Simulation summary

- Pt2ZnSe3 (space group P-3m1): DFT (r2SCAN) bare conduction-electron plasma energy Ep 1.67 eV, minimum Drude plasma frequency over polarization directions 1.24 eV, energy of the lowest-lying plasmon 20.28 eV, opaque-surface solar absorptance α_sol 50 %, visible transmittance T_vis at a film thickness of 10 nm 23 %, spectral width of the indefinite-permittivity range 0.00 eV
- La4Ru3C5 (space group C2/m): DFT (r2SCAN) bare conduction-electron plasma energy Ep 1.86 eV, minimum Drude plasma frequency over polarization directions 1.03 eV, energy of the lowest-lying plasmon 10.58 eV, opaque-surface solar absorptance α_sol 50 %, visible transmittance T_vis at a film thickness of 10 nm 31 %, spectral width of the indefinite-permittivity range 0.00 eV
- ScCaAs (space group I4/mmm): DFT (r2SCAN) bare conduction-electron plasma energy Ep 2.54 eV, minimum Drude plasma frequency over polarization directions 1.12 eV, energy of the lowest-lying plasmon 14.46 eV, opaque-surface solar absorptance α_sol 67 %, visible transmittance T_vis at a film thickness of 10 nm 62 %, spectral width of the indefinite-permittivity range 0.17 eV
- Mn4WNb3 (space group Pmmm): DFT (r2SCAN) bare conduction-electron plasma energy Ep 4.88 eV, minimum Drude plasma frequency over polarization directions 4.60 eV, energy of the lowest-lying plasmon 11.18 eV, opaque-surface solar absorptance α_sol 40 %, visible transmittance T_vis at a film thickness of 10 nm 9 %, spectral width of the indefinite-permittivity range 0.00 eV
- Sn4Ni2Sr3 (space group C2/m): DFT (r2SCAN) bare conduction-electron plasma energy Ep 2.97 eV, minimum Drude plasma frequency over polarization directions 2.06 eV, energy of the lowest-lying plasmon 11.88 eV, opaque-surface solar absorptance α_sol 50 %, visible transmittance T_vis at a film thickness of 10 nm 33 %, spectral width of the indefinite-permittivity range 0.00 eV
- IrTa3Zr2 (space group P63/mmc): DFT (r2SCAN) bare conduction-electron plasma energy Ep 3.30 eV, minimum Drude plasma frequency over polarization directions 3.18 eV, energy of the lowest-lying plasmon 19.40 eV, plasmonic FOM (−Re ε/Im ε) at 633 nm 0.14, opaque-surface solar absorptance α_sol 40 %, visible transmittance T_vis at a film thickness of 10 nm 18 %
- PtRhHfMg (space group F-43m): DFT (r2SCAN) bare conduction-electron plasma energy Ep 6.07 eV, energy of the lowest-lying plasmon 12.28 eV, plasmonic FOM (−Re ε/Im ε) at 633 nm 0.50, opaque-surface solar absorptance α_sol 39 %, visible transmittance T_vis at a film thickness of 10 nm 49 %, average interband contribution to Im(ε) in the 800–2500 nm range 23
- PtCo2Fe (space group I-4m2): DFT (r2SCAN) bare conduction-electron plasma energy Ep 6.26 eV, minimum Drude plasma frequency over polarization directions 5.99 eV, plasmonic FOM (−Re ε/Im ε) at 633 nm 0.23, opaque-surface solar absorptance α_sol 33 %, visible transmittance T_vis at a film thickness of 10 nm 18 %, spectral width of the indefinite-permittivity range 0.00 eV
- GaAuLa (space group Imm2): DFT (r2SCAN) bare conduction-electron plasma energy Ep 2.93 eV, minimum Drude plasma frequency over polarization directions 2.82 eV, energy of the lowest-lying plasmon 12.50 eV, opaque-surface solar absorptance α_sol 45 %, visible transmittance T_vis at a film thickness of 10 nm 24 %, spectral width of the indefinite-permittivity range 0.00 eV
- Mg2AgGe (space group P4/mmm): DFT (r2SCAN) bare conduction-electron plasma energy Ep 8.06 eV, minimum Drude plasma frequency over polarization directions 6.69 eV, energy of the lowest-lying plasmon 13.44 eV, plasmonic FOM (−Re ε/Im ε) at 633 nm 2.3, opaque-surface solar absorptance α_sol 17 %, visible transmittance T_vis at a film thickness of 10 nm 30 %
- AuCu4 (space group I4/m): DFT (r2SCAN) bare conduction-electron plasma energy Ep 8.31 eV, minimum Drude plasma frequency over polarization directions 8.15 eV, plasmonic FOM (−Re ε/Im ε) at 633 nm 1.1, opaque-surface solar absorptance α_sol 21 %, visible transmittance T_vis at a film thickness of 10 nm 39 %, spectral width of the indefinite-permittivity range 0.00 eV
- Ir5Rh6Ni (space group Cmmm): DFT (r2SCAN) bare conduction-electron plasma energy Ep 5.91 eV, plasmonic FOM (−Re ε/Im ε) at 633 nm 0.89, opaque-surface solar absorptance α_sol 18 %, visible transmittance T_vis at a film thickness of 10 nm 9 %, spectral width of the indefinite-permittivity range 0.00 eV, average interband contribution to Im(ε) in the 800–2500 nm range 100
- rock-salt TiN (space group Fm-3m): DFT (r2SCAN) bare conduction-electron plasma energy Ep 7.85 eV, energy of the lowest-lying plasmon 2.74 eV, width of the transparent region above the plasmon frequency 0.00 eV, plasmonic FOM (−Re ε/Im ε) at 633 nm 3.9, opaque-surface solar absorptance α_sol 23 %, visible transmittance T_vis at a film thickness of 10 nm 72 %; vs experiment: plasma energy = 7 eV
- Au2PtSc (space group P4mm): DFT (r2SCAN) bare conduction-electron plasma energy Ep 5.06 eV, minimum Drude plasma frequency over polarization directions 4.32 eV, energy of the lowest-lying plasmon 10.29 eV, interband transition threshold 0.56 eV, opaque-surface solar absorptance α_sol 50 %, visible transmittance T_vis at a film thickness of 10 nm 20 %
- MgAg2Sb (space group I4/mmm): DFT (r2SCAN) bare conduction-electron plasma energy Ep 5.74 eV, minimum Drude plasma frequency over polarization directions 4.99 eV, energy of the lowest-lying plasmon 11.98 eV, plasmonic FOM (−Re ε/Im ε) at 633 nm 0.45, opaque-surface solar absorptance α_sol 39 %, visible transmittance T_vis at a film thickness of 10 nm 31 %
- CuSr2AsN (space group P21/m): DFT (r2SCAN) bare conduction-electron plasma energy Ep 1.82 eV, minimum Drude plasma frequency over polarization directions 0.52 eV, energy of the lowest-lying plasmon 1.33 eV, width of the transparent region above the plasmon frequency 0.00 eV, opaque-surface solar absorptance α_sol 69 %, visible transmittance T_vis at a film thickness of 10 nm 56 %